Simulation summary

## amorphous Ta2O5 with 4.7 OH per nm², O atom (bonded to H and C, and to Ta of the surface) of intact adsorbed EtOH, coverage 0.79 per nm²
PBEsol ΔSCF on r2SCAN+rVV10 geometries results
remark: not checked against measurements; one small patch, and a learned potential made the glass; the surface is metastable, as it has a lower form
O 1s core-level shift relative to O bonded to H and C in gaseous EtOH: -0.44 eV

## NO on Cl/Mo(110) at an Cl precoverage of 8.9 atoms/nm², 1.12 nm² cell
rev-vdW-DF2 results
d_min(N–Mo), adsorbate N to surface Mo: 2.02 Å
d_min(O–Mo), adsorbate O to surface Mo: 2.10 Å
intramolecular N–O bond length of the adsorbed species: 1.42 Å

## layer of adsorbed NO on aluminum-terminated Ni2Al3 (10-11), 1.21 nm² cell
rev-vdW-DF2 results
remark: not checked against measurements; the surface itself rearranges; at best metastable in rev-vdW-DF2
average adsorption energy per adsorbate at a coverage of 5.8 nm⁻² (negative if bound): -3.85 eV

## a-InGaO (In:Ga = 1:5), O atom (bonded to 1 In and 2 Ga; 2.84 Å from the defect) at interstitial H (charge -1; as H on metal; nearest metals Ga at 1.5 Å, Ga at 2.6 Å, Ga at 2.7 Å, In at 2.8 Å and Ga at 3.1 Å)
r2SCAN results
remark: such values missed their lab check; a learned potential made the glass; usually not the lowest form at this charge; includes a lasting rearrangement of the glass
¹⁷O quadrupolar coupling constant C_Q: -5.47 MHz
ηQ: 0.71

## the reaction CH3NC* → CH2NC* + H* on Ni-terminated δ-Ni2Si(100) (axes b < a < c) precovered with 15.3 Si per nm², 1.05 nm² cell
harmonic transition-state theory on RPBE//rev-vdW-DF2 results
remark: the barrier may be too high, as the path starts above the reactants' lowest state; the surface itself rearranges
log10 of the rate constant of the forward reaction in s⁻¹ at 200 °C: 2.5
log10 of the rate constant of the forward reaction in s⁻¹ at 300 °C: 4.4
log10 of the rate constant of the forward reaction in s⁻¹ at 400 °C: 5.7
log10(k_rev/s⁻¹) at 300 °C, per site at unit coverages: 4.6

## F-43m phase of SiGe with Mg-for-Si substitution at 6.25% of the Si positions (doping level 1.5×10²¹ cm⁻³), ordered alloy, periodic array of neutral dopants, at the undoped r2SCAN lattice, no spin-orbit coupling
r2SCAN results
remark: not checked against measurements
calculated Eg (undoped host): 0.774 eV

## a-InGaO (In:Ga = 2:1), O atom (bonded to 1 In and 2 Ga; 2.59 Å from the defect) at interstitial H (charge -1; as H on metal; nearest metals In at 1.8 Å, In at 2.3 Å, Ga at 2.5 Å, In at 3.2 Å and Ga at 3.5 Å)
r2SCAN results
remark: such values missed their lab check; a learned potential made the glass; usually not the lowest form at this charge
¹⁷O quadrupolar coupling constant C_Q: 5.41 MHz
ηQ: 0.47

## bixbyite In2O3, As replacing O (As_O), net spin 0 μB at charge +3 and 1 μB at charge +2, in a metastable form at charge +3
DD-r2SCAN results
remark: it has rearranged away from the named sites; a lower electronic state was found; one charge is never the lowest (negative U); one vibration describes it poorly; such values missed their lab check
Huang–Rhys factor on the q = +3 potential energy surface, starting from the q = +2 structure: 45
accepting-mode phonon energy ħΩ for charge state +3, along the +3/+2 configuration coordinate: 51 meV
accepting-mode phonon energy ħΩ for charge state +2, along the +3/+2 configuration coordinate: 35 meV

## reaction Cu(hfac)* → Cu* + hfac* on Al/Cu-terminated η2-CuAl(001) (axes b < c < a), hfac: hexafluoroacetylacetonate
optB88-vdW//rev-vdW-DF2 results
remark: this method puts whole depositions too far uphill
ΔE_rxn (species adsorbed separately): 0.05 eV

## rock salt AlN with B on 4.17% of the cation sites and Gd on 4.17% of the cation sites, stress-free, one quasi-random Al44B2Gd2N48 cell
HSE06 on r2SCAN+rVV10 geometries results
remark: the same calculation in r2SCAN+rVV10 missed its lab check
total energy relative to the wurtzite structure: 369.2 meV per formula unit

## first transition state in the aqueous cleavage of the Sn-O bond of Sn(OH)3-OZn(OH)(H2O)2 (a cluster model of an oxide of In, Ga, Zn or Sn, such as IGZO or ITO) by oxalic acid, 3 further explicit waters, etchant at 1 mol/L, a path on which the metal first binds the new group; at this point: Sn-O forms
ωB97M-V/SMD//B3LYP-D4 results
Sn(central)–O(leaving) Wiberg index: 0.53
IAO charge on the central Sn atom: 1.95 e
q_IAO(leaving O): -0.95 e
WBI(Sn–O, forming): 0.07

## decomposition of CH3CHCH* into CH2CHCH* and H* over Ni/Si-terminated NiSi(010) (lattice constants ordered b < a < c)
harmonic transition-state theory on r2SCAN+rVV10//rev-vdW-DF2 results
remark: the same calculation in rev-vdW-DF2 missed its lab check on barriers
log10 of the rate constant of the forward reaction in s⁻¹ at 200 °C: 4.2
log10 of the rate constant of the forward reaction in s⁻¹ at 300 °C: 5.7
log10 of the rate constant of the forward reaction in s⁻¹ at 400 °C: 6.7
log10(k_rev/s⁻¹) at 300 °C, per site at unit coverages: 3.2

## amorphous In-Zn oxide (In:Zn = 2:1), O atom (bonded to 3 In and 1 Zn; 3.90 Å from the defect) at an O vacancy holding one H (charge +1; as H on metal; the missing O was bonded to 4 In; nearest metals In at 2.1 Å, In at 2.2 Å, In at 2.4 Å, In at 2.8 Å and Zn at 3.7 Å)
r2SCAN results
remark: such values missed their lab check; a learned potential made the glass; the structure isn't a minimum in HSE06; the sign means little, as η is near 1
¹⁷O quadrupolar coupling constant C_Q: -3.22 MHz
ηQ: 0.98

## reaction Co(EtCp)2* → Co(cyclo[C(CHCH3)CHCHCHCH])(EtCp)* + H* on Si-terminated CoSi2(111) precovered with 4.0 CH3 per nm², 1.49 nm² cell
rev-vdW-DF2 results
remark: this method missed its lab check on clean surfaces' barriers
ETS(covered) − ETS(clean), both relative to the gas phase: 0.42 eV

## In vacancy near the interface of Al2O3 on In-terminated InP(001), 3.5 Å into the InP from interface 1, the upper cation-terminated (001) face of InP against Al2O3, at a site bonded to 4 P
HSE06 results
remark: one site in one model
net spin magnetic moment in charge state -3: 0.00 μB
smallest P-P interatomic distance across the vacant site (charge state -3): 3.70 Å

## N_i point defect near the interface of a-HfO2 on a-In3GaZn2O8, 0.6 Å into the amorphous In3GaZn2O8 from interface 2, bonded to 2 O at charge +3, bonded to 2 Hf + 1 In + 1 O at charge -1
TASK results
remark: one site in one model; the glass itself may hold the carrier; includes a wider rearrangement of the stack; not converged with the cell's size; the same calculation in HSE06 missed its lab check
+3/+2 trap level above the valence band edge of amorphous In3GaZn2O8: 1.22 eV
+2/+1 trap level above the valence band edge of amorphous In3GaZn2O8: 1.22 eV
+1/0 trap level above the valence band edge of amorphous In3GaZn2O8: 0.39 eV

## bare Co(0001) surface, reaction NH3 → NH2* + H* (dissociative adsorption), 0.84 nm² cell
r2SCAN+rVV10 results
ZPE contribution to the surface reaction barrier Ea, referenced to the adsorbed reactant: -0.21 eV
ZPE correction to the transition state energy, referenced to the separated reactants: -0.11 eV
change in zero-point energy on adsorption, before reaction: 0.10 eV
zero-point correction to ΔE_rxn, from the separated reactants to the product: -0.06 eV

## initially bare GaAs(110), after adsorbing 22.2 F per nm², 1.35 nm² cell
r2SCAN+rVV10 results
remark: a rebuilt layer, which a real surface needn't reach; from a provisional projection
average ICOHP of the F-Ga bonds for added F coordinated to 2 Ga: -4.41 eV
mean BO(F–Ga) by ICOBI, added F bonded to 2 Ga: 0.39

## IrCl3 on IrSi(011) (axes b < a < c), Si termination, precovered with 12.7 H per nm², 1.57 nm² cell
r2SCAN+rVV10//rev-vdW-DF2 results
remark: the same calculation in rev-vdW-DF2 missed its lab check on clean surfaces; it may split as it lands
binding energy to the surface (negative if bound): -4.29 eV

## ZrB2 (space group P6/mmm), Be on Zr's site
r2SCAN results
QTAIM atomic charge q(Be): 1.66 e
local magnetic moment on Be: 0 μB
relaxation volume ΔV_rel: -4.1 Å3
shortest Be-B interatomic distance: 2.07 Å

## ordered Ga0.875Al0.125As (space group F-43m, No. 216), I replacing As (I_As), an ordered alloy, on the 16e site with 1 Al + 3 Ga neighbours at a mean 2.45 Å, with the pure elements as reservoirs
HSE06 results
remark: not checked against measurements
energy of defect formation with the Fermi level at the gap centre: 1.77 eV
ground-state defect charge for EF − EV = Eg/2: 2 e
ΔEf(q = +2) with the Fermi energy at the VBM: 0.29 eV
ΔEf(q = 0) with the Fermi energy at the VBM: 3.13 eV

## amorphous In-Ga-Zn-O (In:Ga:Zn = 1:3:6), O atom (bonded to 1 In, 1 Ga and 2 Zn; 3.87 Å from the defect) at interstitial H (charge -1; as a hydroxyl; nearest metals Ga at 2.5 Å, Zn at 2.7 Å, Ga at 2.8 Å, Zn at 2.9 Å and In at 2.9 Å)
LAK on r2SCAN geometries results
remark: such values missed their lab check; a learned potential made the glass; metals trap two of the electrons, and in HSE06 such forms are almost never as stable as charge +1; includes a lasting rearrangement of the glass
¹⁷O quadrupolar coupling constant C_Q: -2.16 MHz

## bixbyite Y2O3, N replacing O complexed with Ca replacing Y (N_O–Ca_Y), charge -1, spin 1/2, on the Y site with 6 O at a mean 2.28 Å, about C1 symmetry, nucleus: Y with 1 N at 2.27 Å and 5 O at 2.27 to 2.33 Å, 2.27 Å from the atom with the most spin
r2SCAN on HSE06 geometries results
remark: the isotropic part lacks core polarization
⁸⁹Y isotropic hyperfine coupling constant: 9.79 MHz
⁸⁹Y uniaxial hyperfine constant (A∥ − a_iso)/2: -0.30 MHz

## single Fe atom adsorbed on monolayer 1T-ZrS2
r2SCAN+rVV10 results
remark: this method missed its lab check on barriers; may depend on the cell and k-mesh; assumes that the spin changes freely along the path
lowest hopping diffusion barrier: 1.177 eV

## BP (F-43m) with Ge replacing 1.56% of the P atoms (6.7×10²⁰ cm⁻³), periodic array of neutral dopants, at the undoped r2SCAN lattice, no spin-orbit coupling
TASK on r2SCAN geometries results
remark: not checked against measurements
depth of the Fermi level below the VBM: 0.246 eV
height of the conduction-band minimum (CBM) above the Fermi energy: 1.634 eV

## Hf substituting for Si near the interface of SiO2 on Si3N4, 1.3 Å into the amorphous SiO2 from interface 2, at a site bonded to 1 N + 3 O, Fermi level at the VBM of amorphous Si3N4, against hcp Hf and Si
HSE06 results
remark: one site in one model; a hybrid's energy for a metal is a doubtful reference; not checked against measurements
ΔEf, charge state 0: -1.19 eV

## a-GaZnO (Ga:Zn = 1:5), O atom (bonded to 4 Zn; 2.76 Å from the defect) at interstitial H (charge -1; as H on metal; nearest metals Zn at 1.7 Å, Ga at 1.8 Å, Zn at 2.2 Å, Zn at 3.0 Å and Zn at 3.1 Å)
r2SCAN results
remark: such values missed their lab check; a learned potential made the glass; usually not the lowest form at this charge
¹⁷O quadrupolar coupling constant C_Q: -2.07 MHz
ηQ: 0.06

## gas-phase reaction Cu(P(CH3)3)Cp → Cu(P(CH3)3) + Cp
a collision-limit estimate on ωB97M(2)//PBE0-D3(BJ) with Lindemann falloff results
remark: not checked against measurements
common logarithm of an upper bound to k in s⁻¹ at 300 °C, N2 bath gas at 100 Pa: -16.5

## hexagonal La2O3 (space group P-3m1), Si on La's site, net spin 1 μB at charge 0 and 0 μB at charge -1, in a metastable form at charge 0
r2SCAN results
remark: one charge is never the lowest (negative U); the host also self-traps holes; such values missed their lab check
spectral width of the emission at T = 0 K (h⁺ capture, initial q = -1): 0.53 eV

## reaction RhCp(CO)2* → RhCp(CO)* + CO* on Rh(211) precovered with 11.2 H per nm², 1.78 nm² cell
rev-vdW-DF2 results
Rh-C bond length in the transition state (breaking bond): 2.61 Å
absolute value of the transition-state imaginary frequency, frozen slab: 105 cm⁻¹
net adsorbate charge at the transition state from Bader analysis: -0.41 e
ΔZPE‡ (forward): -0.03 eV

## OH-terminated amorphous InGaZnO4 (6.9 OH nm⁻²), band of the bend of OH bonded to Ga and In (the 2nd highest in wavenumber of 4 such; one mode per cell) at the reacting site before the step O-H* + MoO2Cl2 → O-MoO2Cl* + HCl, 1.2 nm² cell
PBEsol results
remark: not checked against measurements; one small patch, and a learned potential made the glass
out-of-plane IR intensity per cell: 6.6 km/mol

## 4H-SiC, vanadium replacing Si complexed with P replacing Si, 4H polytype, charge 0, C1 symmetry, local vibrational mode: the only one, mostly of atoms other than the defect's P, in a phonon gap
r2SCAN results
remark: its lab check passed, but had no case like this
mode frequency (harmonic): 674 cm⁻¹
harmonic wavenumber for ¹²C → ¹³C isotopic substitution at a site 1.76 Å from the P atom of the defect: 656 cm⁻¹